When a surface O atom (bonded to 4 La; 0.9 Å below the adsorbate-free surface's top heavy atom) beside reacted HCl (split into Cl (on La) and H (on O)) on adsorbate-free hexagonal La₂O₃(0001) (adsorbed at a surface density of 0.83 × 10¹⁴ per cm²) is calculated with r2SCAN+rVV10 (remark: other products may be lower), the minimum O–La bond length is 2.32 Å and the longest O–La bond length is 2.59 Å.